We ran optB88-vdW on neutral V_Ag in BaMg₆Ag₂ [P4/mmm] (36-atom cell) and found that its density of states within about 0.4 eV of the Fermi level is 0.520 states/eV per atom.